Relaxed structures from a DFT study of these cases:
- an O vacancy with added H near the interface of Al2O3 on Ga-terminated GaAs(001)
- an O vacancy near the interface of Al2O3 on Ga-terminated GaAs(001)

They can include metastable forms and reference structures, such as a clean host or a free molecule. Learned potentials proposed many of the starting structures, and made any amorphous part.

A periodic cell (Al56As48Ga56H3O94, charge +3), relaxed in r2SCAN:
257
Lattice="11.3358 0 0 0 11.3358 0 -0.0466 0.1965 31.2178" pbc="T T T"
Ga 8.716 8.71 0.181
Ga 8.243 2.779 0.307
Ga 2.673 8.823 0.264
Ga 0.192 11.277 0.314
Ga 5.78 5.46 0.372
Ga 5.358 0.505 0.51
Ga 3.026 3.056 0.896
As 9.875 4.346 1.416
As 7.069 7.297 1.441
As 1.328 7.181 1.49
As 4.152 10.127 1.712
As 9.948 10.104 1.735
As 1.411 1.507 1.782
As 7.028 1.509 1.904
As 4.453 4.478 2.1
Ga 8.495 5.821 2.913
Ga 11.289 3.035 3.007
Ga 5.663 8.673 2.992
Ga 2.751 5.917 3.088
Ga 0.027 8.595 3.051
Ga 8.522 0.097 3.205
Ga 2.818 0.159 3.228
Ga 5.797 2.996 3.413
As 9.894 7.208 4.441
As 9.908 1.638 4.502
As 1.375 4.425 4.472
As 4.222 7.325 4.474
As 7.05 10.028 4.524
As 1.377 10.052 4.539
As 4.24 1.576 4.629
As 7.21 4.521 4.595
Ga 11.316 0.192 5.906
Ga 2.795 3.043 5.947
Ga 11.312 5.837 5.903
Ga 5.649 5.901 5.898
Ga 8.497 8.627 5.906
Ga 2.84 8.711 5.948
Ga 5.677 0.151 5.976
Ga 8.556 3.044 5.981
As 7.089 1.624 7.349
As 4.235 4.482 7.323
As 1.401 7.277 7.319
As 9.893 10.108 7.31
As 1.382 1.61 7.351
As 9.937 4.45 7.398
As 7.056 7.279 7.364
As 4.243 10.114 7.389
Ga 8.501 0.198 8.743
Ga 5.65 3.058 8.732
Ga 2.83 5.902 8.744
Ga -0.011 8.709 8.721
Ga 2.818 0.219 8.759
Ga -0.008 3.02 8.792
Ga 8.475 5.859 8.765
Ga 5.666 8.715 8.788
As 1.4 4.493 10.148
As 9.893 7.312 10.147
As 9.895 1.598 10.211
As 4.225 1.661 10.159
As 7.046 4.463 10.198
As 4.22 7.332 10.204
As 1.403 10.121 10.17
As 7.098 10.143 10.189
Ga 5.657 0.245 11.538
Ga 2.802 3.097 11.542
Ga 11.316 5.912 11.539
Ga -0.005 0.171 11.596
Ga 8.463 3.032 11.594
Ga 5.654 5.936 11.594
Ga 8.504 8.708 11.592
Ga 2.809 8.758 11.636
As 7.029 1.62 13.027
As 1.386 1.669 12.952
As 9.905 4.506 12.953
As 4.146 4.569 12.959
As 1.355 7.303 13.041
As 7.077 7.357 13.049
As 4.287 10.194 13.009
As 9.97 10.037 13.075
Ga 8.486 0.114 14.341
Ga 2.89 0.356 14.323
Ga 11.294 3.082 14.336
Ga 5.59 3.195 14.276
Ga 8.526 5.913 14.384
Ga 2.833 6.019 14.471
Ga 5.595 8.718 14.486
Ga -0.007 8.597 14.6
As 9.738 1.69 15.684
As 6.968 4.607 15.695
As 4.18 1.902 15.781
As 1.501 10.285 15.792
As 1.301 4.485 15.86
As 4.007 7.574 15.926
As 7.147 10.143 15.939
As 9.877 7.076 16.164
Ga 0.097 0.552 16.896
Ga 5.862 0.645 16.93
Ga 8.099 2.956 17.004
Ga 5.539 6.102 16.992
Ga 2.541 3.013 17.326
Ga 10.802 5.01 17.394
Ga 8.175 8.34 17.377
Ga 3.096 10.06 17.591
O 1.285 1.74 17.881
O 6.851 1.888 17.999
O 9.345 3.879 18.049
O 6.619 7.457 18.04
O 4.661 11.098 18.037
H 4.967 5.163 18.114
O 10.987 11.177 18.598
O 3.814 8.94 18.946
O 2.912 3.798 19.073
O 0.107 4.549 19.128
O 9.455 8.594 19.222
O 2.12 10.786 19.152
Al 1.052 0.869 19.411
H 1.725 6.843 19.506
Al 5.073 10.316 19.544
Al 10.747 9.779 19.591
Al 9.94 3.433 19.669
Al 6.072 7.36 19.723
Al 6.747 1.927 19.816
O 6.319 3.78 20.067
O 6.502 11.426 20.089
O 11.052 2.022 20.231
O 8.548 2.081 20.203
Al 4.431 3.791 20.177
Al 1.559 4.483 20.153
Al 2.638 9.453 20.204
O 0.841 8.843 20.291
O 4.936 6.189 20.391
O 1.728 6.384 20.364
O 7.591 6.636 20.354
O 5.994 9.009 20.45
O 4.672 2.065 20.614
Al 8.966 7.658 20.658
O 9.168 4.567 20.875
Al 7.406 4.946 20.86
O 1.939 1.278 20.993
O 3.975 10.58 21.042
Al 9.701 1.073 21.121
O 10.357 10.7 21.056
Al 3.471 6.462 21.267
Al 7.139 10.274 21.276
O 3.127 4.584 21.359
Al 0.654 7.537 21.44
O 3.291 8.227 21.374
Al 3.635 0.972 21.525
O 0.442 4.126 21.639
O 10.336 6.926 21.576
O 8.383 8.968 21.718
Al 0.81 2.326 21.916
O 8.373 0.178 22.145
Al 4.72 9.142 22.235
Al 10.224 4.89 22.317
O 6.859 5.081 22.539
Al 9.49 10.091 22.548
O 10.669 1.554 22.666
O 6.199 10.218 22.81
O 5.863 7.752 22.92
O 2.115 2.782 23.093
O 3.479 6.375 23.086
O 1.095 7.608 23.121
O 3.999 0.697 23.273
O 6.672 2.012 23.258
O 9.109 3.674 23.314
Al 2.95 4.412 23.273
Al 5.436 6.022 23.344
Al 7.329 3.68 23.546
O 4.681 4.288 23.632
O 10.769 9.549 23.612
O 3.656 9.286 23.688
Al 7.583 0.411 23.761
O 10.796 5.648 23.867
Al 6.93 8.864 23.888
Al 2.676 7.77 24.017
Al 9.893 2.294 24.073
Al 10.809 7.445 24.063
Al 5.266 1.47 24.224
O 8.33 10.048 24.173
O 1.534 0.608 24.371
Al 3.072 10.844 24.467
O 9.026 7.677 24.63
Al 0.452 10.607 24.664
Al 1.582 2.537 24.782
O 1.98 4.478 24.826
O 8.762 1.247 24.858
O 11.181 2.957 25.021
O 5.426 6.208 25.073
O 6.443 0.371 25.163
O 6.927 4.113 25.165
O 1.797 9.61 25.187
Al 5.146 4.341 25.418
Al 11.055 4.722 25.391
Al 9.509 9.309 25.423
O 4.717 2.54 25.461
O 6.185 8.92 25.544
O 2.406 7.101 25.68
O 11.142 7.969 25.751
O 10.554 10.732 25.877
O 4.049 11.372 25.873
O 9.505 5.102 26.252
Al 5.986 7.282 26.317
Al 1.405 8.38 26.432
Al 5.678 10.469 26.381
Al 7.83 1.098 26.481
O 2.086 2.229 26.479
Al 2.327 5.409 26.473
Al 9.103 7.034 26.489
Al 3.773 1.686 26.631
O 3.93 4.698 26.616
Al 7.734 4.545 26.73
O 7.464 6.467 26.763
O 0.595 5.143 26.871
O 8.009 2.733 27.023
O 8.903 8.865 27.014
O 4.766 7.215 27.579
Al 10.549 11.023 27.621
O 6.731 11.438 27.582
O 6.141 4.517 27.737
O 4.855 9.814 27.843
O 9.101 0.642 27.855
Al 0.892 2.24 27.867
O 2.179 8.972 27.898
O 9.951 6.87 28.047
O 0.725 0.494 28.055
O 10.709 3.095 28.063
Al 10.44 5.133 28.12
O 4.437 1.638 28.227
Al 4.542 5.501 28.162
O 2.725 5.629 28.416
Al 9.047 2.619 28.463
Al 3.847 8.467 28.451
O 11.063 9.61 28.498
O 8.626 4.492 28.679
Al 9.675 8.504 28.781
Al 4.849 11.263 28.824
Al 1.474 10.328 28.972
O 1.961 2.89 29.111
Al 7.735 11.43 29.245
Al 6.929 4.782 29.289
O 3.063 11.312 29.328
Al 3.222 1.745 29.559
Al 1.784 4.712 29.583
O 0.104 5.298 29.637
O 5.444 5.745 29.747
O 8.471 9.806 29.682
O 8.298 1.85 29.905
O 3.68 8.447 30.139
O 6.069 11.417 30.09
H 10.829 0.907 30.341
O 9.832 7.728 30.494
O 1.235 10.123 30.736
O 4.08 2.033 31.038
O 7.021 4.296 30.958
O 2.358 4.64 31.16
Ga 10.905 6.29 31.174

A periodic cell (Al56As48Ga56H3O94, charge +3), relaxed in r2SCAN:
257
Lattice="11.3358 0 0 0 11.3358 0 -0.0466 0.1965 31.2178" pbc="T T T"
Ga 8.704 8.727 0.178
Ga 8.241 2.789 0.306
Ga 2.676 8.841 0.266
Ga 0.184 11.289 0.314
Ga 5.774 5.471 0.376
Ga 5.354 0.525 0.509
Ga 3.014 3.073 0.896
As 9.864 4.367 1.416
As 7.056 7.316 1.441
As 1.319 7.203 1.49
As 9.934 10.123 1.734
As 4.142 10.152 1.716
As 1.398 1.526 1.783
As 7.018 1.531 1.908
As 4.439 4.498 2.102
Ga 8.48 5.84 2.904
Ga 11.275 3.057 2.998
Ga 0.013 8.615 3.043
Ga 5.649 8.693 2.982
Ga 2.735 5.937 3.079
Ga 8.508 0.117 3.199
Ga 2.803 0.18 3.225
Ga 5.783 3.017 3.409
As 9.875 7.231 4.434
As 9.89 1.663 4.495
As 1.356 4.448 4.465
As 4.203 7.35 4.465
As 1.358 10.075 4.536
As 7.031 10.051 4.516
As 4.222 1.6 4.626
As 7.193 4.546 4.592
Ga 11.295 0.218 5.894
Ga 2.772 3.068 5.933
Ga 5.625 5.927 5.882
Ga 11.29 5.86 5.889
Ga 2.822 8.733 5.936
Ga 8.474 8.651 5.89
Ga 5.659 0.173 5.963
Ga 8.537 3.067 5.97
As 1.355 1.64 7.341
As 7.064 1.649 7.338
As 4.207 4.511 7.309
As 1.38 7.299 7.306
As 7.027 7.308 7.35
As 9.862 10.137 7.295
As 9.913 4.477 7.389
As 4.22 10.143 7.38
Ga 8.474 0.226 8.73
Ga 2.795 0.252 8.74
Ga 5.619 3.087 8.706
Ga 2.796 5.918 8.733
Ga 8.442 5.888 8.74
Ga 11.3 8.738 8.687
Ga 11.302 3.05 8.781
Ga 5.638 8.741 8.773
As 4.188 1.71 10.145
As 9.871 7.337 10.111
As 1.365 10.155 10.135
As 9.863 1.634 10.199
As 1.371 4.513 10.156
As 7.009 4.494 10.175
As 4.183 7.355 10.188
As 7.062 10.173 10.177
Ga 5.62 0.293 11.506
Ga 11.27 5.937 11.521
Ga 8.497 8.738 11.544
Ga 11.316 0.216 11.568
Ga 2.767 3.12 11.563
Ga 8.424 3.074 11.57
Ga 5.606 5.948 11.571
Ga 2.753 8.78 11.59
As 9.871 4.53 12.949
As 4.184 10.265 12.94
As 1.354 1.683 12.976
As 6.981 1.678 12.999
As 4.104 4.612 12.989
As 1.277 7.36 13.02
As 7.078 7.358 12.982
As 9.954 10.075 13.021
Ga 8.516 0.21 14.242
Ga 11.256 3.105 14.343
Ga 5.528 3.198 14.305
Ga 5.608 8.826 14.259
Ga 2.802 0.341 14.393
Ga 8.476 5.907 14.383
Ga 2.677 6.026 14.448
Ga -0.022 8.708 14.595
As 9.754 1.687 15.692
As 6.95 4.577 15.715
As 4.148 7.556 15.733
As 7.055 10.255 15.722
As 4.108 1.918 15.811
As 1.248 4.504 15.889
As 1.492 10.228 15.907
As 9.815 7.127 16.179
Ga 5.788 0.648 16.929
Ga 7.795 8.293 16.923
Ga 0.059 0.506 16.982
Ga 8.091 2.912 17.034
Ga 5.485 6.027 16.994
Ga 3.435 9.419 17.224
Ga 2.512 3.045 17.388
Ga 10.772 5.001 17.462
O 1.306 1.712 17.897
O 4.719 10.804 17.872
O 6.814 1.854 17.99
H 4.728 5.174 18.035
O 6.496 7.436 17.981
O 9.313 3.873 18.07
H 10.062 8.043 18.54
O 10.76 11.281 18.612
O 3.669 8.916 18.972
O 2.918 3.821 19.083
O 0.086 4.534 19.156
O 9.869 8.528 19.361
Al 0.992 0.991 19.479
Al 5.01 10.28 19.523
O 1.598 10.672 19.516
Al 9.907 3.435 19.707
Al 6.1 7.35 19.73
Al 11.208 9.953 19.729
Al 6.702 1.911 19.834
O 6.324 3.801 20.023
O 6.472 11.397 20.043
O 8.518 2.073 20.21
Al 4.445 3.775 20.197
Al 1.566 4.574 20.199
O 11.026 2.059 20.262
O 7.664 6.654 20.282
Al 2.56 9.381 20.29
O 4.975 6.173 20.37
O 5.993 8.999 20.399
O 4.757 2.026 20.553
O 1.791 6.286 20.58
O 0.873 8.728 20.585
Al 9.071 7.605 20.721
Al 7.398 4.961 20.845
O 2.01 1.475 20.944
O 9.146 4.557 20.9
O 3.923 10.611 20.972
Al 9.697 1.078 21.131
O 10.444 10.754 21.119
Al 3.461 6.433 21.229
Al 7.146 10.265 21.231
O 3.255 4.479 21.404
O 3.414 8.215 21.403
Al 3.657 0.995 21.499
Al 0.723 7.306 21.513
O 8.45 8.993 21.61
O 0.431 4.134 21.68
O 10.336 6.803 21.691
Al 0.829 2.38 21.955
O 8.375 0.163 22.128
Al 4.737 9.113 22.253
Al 10.22 4.907 22.354
O 6.857 5.092 22.525
Al 9.532 10.088 22.529
O 10.678 1.586 22.682
O 6.2 10.201 22.768
O 5.902 7.745 22.938
O 2.128 2.785 23.14
O 3.526 6.341 23.085
O 1.116 7.561 23.212
O 4.019 0.705 23.253
O 6.686 2.016 23.259
O 9.106 3.687 23.343
Al 3.001 4.395 23.286
Al 5.436 6.016 23.359
Al 7.326 3.695 23.548
O 4.726 4.262 23.68
O 3.676 9.279 23.714
O 10.76 9.551 23.665
Al 7.601 0.413 23.751
O 10.812 5.616 23.933
Al 6.901 8.889 23.911
Al 2.718 7.727 24.017
Al 9.901 2.307 24.09
Al 10.854 7.41 24.121
O 8.325 10.026 24.15
Al 5.277 1.478 24.225
O 1.549 0.614 24.376
Al 3.079 10.844 24.472
O 9.074 7.659 24.665
Al 0.465 10.617 24.684
Al 1.592 2.544 24.81
O 8.77 1.242 24.861
O 2.016 4.477 24.854
O 6.453 0.356 25.148
O 11.187 2.945 25.066
O 5.434 6.212 25.093
O 6.955 4.13 25.176
O 1.814 9.645 25.231
Al 11.067 4.705 25.437
Al 9.537 9.314 25.405
O 4.764 2.532 25.496
Al 5.174 4.34 25.454
O 6.182 8.929 25.565
O 2.456 7.107 25.706
O 11.178 7.965 25.801
O 10.559 10.752 25.89
O 4.061 11.381 25.875
O 9.525 5.098 26.305
Al 5.999 7.286 26.332
Al 1.446 8.388 26.439
Al 5.677 10.481 26.388
Al 7.838 1.106 26.48
O 2.103 2.227 26.502
Al 2.347 5.41 26.479
Al 9.122 7.052 26.503
Al 3.789 1.689 26.642
O 3.946 4.69 26.648
Al 7.753 4.556 26.74
O 7.482 6.479 26.777
O 0.619 5.133 26.906
O 8.02 2.739 27.033
O 8.925 8.887 27.014
O 4.785 7.225 27.602
Al 10.549 11.032 27.629
O 6.732 11.453 27.582
O 6.158 4.529 27.747
O 9.101 0.65 27.874
Al 0.898 2.251 27.878
O 2.185 8.975 27.929
O 4.856 9.825 27.855
O 0.725 0.506 28.073
O 10.714 3.099 28.09
Al 10.44 5.142 28.135
O 9.949 6.881 28.073
O 4.44 1.641 28.245
Al 4.552 5.512 28.175
O 2.741 5.65 28.44
Al 9.052 2.623 28.476
Al 3.856 8.473 28.468
O 11.06 9.633 28.532
O 8.635 4.491 28.714
Al 9.676 8.52 28.781
Al 4.842 11.268 28.837
Al 1.469 10.339 28.981
O 1.964 2.905 29.128
Al 7.733 11.44 29.241
Al 6.939 4.791 29.3
O 3.061 11.32 29.351
Al 3.221 1.755 29.566
Al 1.786 4.729 29.588
O 0.105 5.314 29.652
O 8.458 9.814 29.687
O 5.453 5.755 29.758
O 8.296 1.858 29.92
O 6.067 11.429 30.098
O 3.703 8.46 30.162
H 10.821 0.925 30.35
O 9.828 7.747 30.508
O 1.234 10.138 30.751
O 4.074 2.051 31.049
O 7.015 4.308 30.975
O 2.341 4.662 31.176
Ga 10.9 6.309 31.172

A periodic cell (Al56As48Ga56H3O94, charge +3), relaxed in r2SCAN:
257
Lattice="11.3358 0 0 0 11.3358 0 -0.0466 0.1965 31.2178" pbc="T T T"
Ga 8.717 8.714 0.18
Ga 8.242 2.787 0.316
Ga 2.679 8.826 0.261
Ga 0.194 11.275 0.315
Ga 5.776 5.468 0.381
Ga 5.356 0.509 0.509
Ga 3.022 3.058 0.895
As 9.881 4.349 1.415
As 7.073 7.299 1.447
As 1.332 7.182 1.488
As 4.156 10.127 1.714
As 9.952 10.1 1.738
As 1.413 1.505 1.784
As 7.029 1.507 1.907
As 4.452 4.473 2.104
Ga 8.499 5.818 2.913
Ga 11.291 3.032 3.006
Ga 5.665 8.67 2.993
Ga 2.751 5.912 3.087
Ga 0.03 8.589 3.051
Ga 8.523 0.092 3.204
Ga 2.82 0.155 3.228
Ga 5.797 2.989 3.415
As 9.899 7.199 4.443
As 9.912 1.629 4.501
As 1.379 4.417 4.473
As 4.225 7.316 4.472
As 1.382 10.044 4.538
As 7.055 10.02 4.527
As 4.243 1.566 4.633
As 7.215 4.513 4.593
Ga 11.319 0.18 5.904
Ga 2.797 3.032 5.947
Ga 11.314 5.825 5.904
Ga 5.652 5.889 5.895
Ga 8.5 8.616 5.906
Ga 2.843 8.698 5.944
Ga 5.68 0.138 5.977
Ga 8.558 3.032 5.978
As 7.095 1.609 7.348
As 4.242 4.467 7.323
As 1.407 7.264 7.316
As 9.899 10.093 7.31
As 1.386 1.593 7.351
As 9.941 4.433 7.397
As 7.061 7.262 7.364
As 4.248 10.093 7.389
Ga 8.506 0.18 8.741
Ga 5.654 3.038 8.729
Ga 2.836 5.887 8.739
Ga -0.006 8.69 8.719
Ga 2.822 0.195 8.754
Ga -0.005 3.001 8.79
Ga 8.478 5.839 8.763
Ga 5.669 8.691 8.79
As 1.408 4.474 10.14
As 9.9 7.288 10.144
As 4.234 1.63 10.153
As 9.899 1.576 10.213
As 7.051 4.44 10.198
As 4.226 7.305 10.212
As 1.41 10.097 10.171
As 7.104 10.12 10.185
Ga 5.663 0.213 11.536
Ga 2.809 3.069 11.521
Ga -0.011 5.887 11.534
Ga 0.002 0.146 11.593
Ga 8.465 3.008 11.595
Ga 5.657 5.901 11.602
Ga 2.814 8.733 11.639
Ga 8.508 8.681 11.585
As 1.393 1.655 12.938
As 9.912 4.482 12.947
As 7.036 1.585 13.028
As 4.159 4.507 12.959
As 1.369 7.266 13.042
As 7.082 7.332 13.046
As 4.295 10.166 13.017
As 9.977 10.006 13.069
Ga 2.903 0.355 14.305
Ga 5.594 3.135 14.299
Ga 11.299 3.055 14.33
Ga 8.495 11.417 14.336
Ga 8.534 5.889 14.375
Ga 2.833 5.943 14.456
Ga 5.608 8.689 14.494
Ga -0.02 8.544 14.59
As 9.748 1.656 15.677
As 6.992 4.561 15.681
As 1.481 10.285 15.734
As 4.168 1.862 15.837
As 1.289 4.459 15.853
As 4.037 7.473 15.891
As 7.164 10.11 15.942
As 9.872 7.058 16.161
Ga 0.102 0.534 16.9
Ga 5.865 0.584 16.941
Ga 8.131 2.929 16.992
Ga 5.577 6.031 16.997
Ga 2.513 3.027 17.357
Ga 10.81 5.028 17.402
Ga 8.19 8.32 17.401
Ga 2.994 10.172 17.567
O 1.296 1.705 17.881
O 6.862 1.859 17.996
O 9.353 3.872 18.04
O 6.628 7.425 18.028
H 4.99 5.094 18.109
O 4.706 10.881 18.062
H 3.376 7.815 18.276
O 11.033 11.138 18.602
O 3.317 8.671 18.725
O 2.874 3.806 19.076
O 0.093 4.577 19.127
O 9.434 8.595 19.235
O 2.185 10.807 19.167
Al 1.047 0.865 19.43
Al 10.728 9.774 19.623
Al 9.968 3.471 19.672
Al 6.117 7.408 19.728
Al 5.198 10.596 19.683
Al 6.831 2.001 19.804
O 6.29 3.77 20.102
O 6.603 0.211 20.173
O 11.062 2.031 20.215
O 8.588 2.13 20.2
Al 4.377 3.716 20.18
Al 1.547 4.632 20.165
Al 2.549 9.398 20.207
O 4.927 6.301 20.343
O 6.024 9.113 20.325
O 7.599 6.663 20.374
O 0.791 8.899 20.385
O 1.752 6.367 20.531
O 4.599 1.995 20.567
Al 8.985 7.659 20.689
O 9.152 4.591 20.868
Al 7.392 4.967 20.866
O 1.887 1.213 21.034
O 3.979 10.589 21.003
O 10.321 10.735 21.049
Al 9.713 1.109 21.132
Al 3.423 6.477 21.206
O 3.357 8.275 21.343
Al 7.19 10.296 21.309
O 3.22 4.539 21.359
Al 0.693 7.456 21.403
Al 3.576 0.97 21.558
O 0.416 4.13 21.637
O 10.331 6.911 21.605
O 8.401 8.984 21.74
Al 0.805 2.357 21.903
O 8.384 0.211 22.172
Al 10.222 4.932 22.31
Al 4.705 9.151 22.265
O 6.853 5.109 22.539
Al 9.508 10.127 22.568
O 10.666 1.586 22.666
O 6.193 10.219 22.793
O 5.873 7.777 22.898
O 3.492 6.386 23.049
O 2.133 2.789 23.068
O 1.087 7.649 23.119
Al 2.982 4.417 23.237
O 4.002 0.681 23.279
O 6.669 2.032 23.267
O 9.098 3.707 23.316
Al 5.416 6.048 23.321
Al 7.317 3.709 23.552
O 4.703 4.299 23.629
O 10.772 9.6 23.641
O 3.63 9.288 23.703
Al 7.602 0.452 23.785
O 10.798 5.67 23.878
Al 6.952 8.87 23.886
Al 10.822 7.47 24.049
Al 2.669 7.746 23.989
Al 9.895 2.334 24.071
Al 5.264 1.474 24.229
O 8.328 10.08 24.182
O 1.541 0.643 24.377
Al 3.06 10.849 24.494
O 9.021 7.708 24.619
Al 0.452 10.655 24.692
Al 1.599 2.573 24.77
O 2.027 4.482 24.807
O 8.771 1.289 24.876
O 11.193 2.99 25.01
O 5.421 6.235 25.054
O 6.449 0.389 25.169
O 6.924 4.131 25.177
O 1.789 9.67 25.241
Al 5.142 4.362 25.403
Al 11.035 4.745 25.393
Al 9.524 9.333 25.423
O 4.709 2.557 25.452
O 6.187 8.936 25.536
O 2.402 7.116 25.667
O 11.136 7.995 25.747
O 10.543 10.77 25.895
O 4.06 11.392 25.878
O 9.498 5.117 26.263
Al 5.98 7.297 26.306
Al 1.406 8.396 26.429
Al 5.684 10.481 26.38
Al 7.833 1.122 26.497
O 2.087 2.254 26.479
Al 2.337 5.417 26.455
Al 9.099 7.058 26.484
Al 3.773 1.708 26.631
O 3.946 4.719 26.618
Al 7.727 4.565 26.739
O 7.46 6.487 26.755
O 0.602 5.159 26.856
O 8.006 2.755 27.043
O 8.904 8.884 27.013
O 4.769 7.228 27.578
Al 10.549 11.047 27.636
O 6.729 11.454 27.588
O 6.149 4.537 27.758
O 4.859 9.825 27.84
O 9.098 0.661 27.873
Al 0.896 2.258 27.863
O 2.178 8.971 27.908
O 9.954 6.888 28.041
O 0.729 0.512 28.064
O 10.711 3.113 28.063
Al 10.443 5.151 28.117
O 4.438 1.655 28.227
Al 4.55 5.516 28.167
O 2.732 5.635 28.417
Al 9.049 2.643 28.478
Al 3.851 8.478 28.451
O 11.062 9.629 28.507
O 8.636 4.513 28.7
Al 9.676 8.519 28.777
Al 4.858 11.278 28.816
Al 1.478 10.337 28.971
O 1.962 2.9 29.115
Al 6.937 4.804 29.305
O 3.07 11.319 29.324
Al 7.739 11.445 29.251
Al 3.223 1.751 29.557
Al 1.789 4.722 29.583
O 0.11 5.314 29.631
O 8.471 9.817 29.687
O 5.449 5.767 29.759
O 8.302 1.866 29.919
O 3.692 8.453 30.142
O 6.07 11.43 30.091
H 10.824 0.906 30.348
O 9.832 7.735 30.491
O 1.243 10.13 30.737
O 4.077 2.035 31.04
O 7.019 4.306 30.972
O 2.351 4.645 31.166
Ga 10.908 6.298 31.169
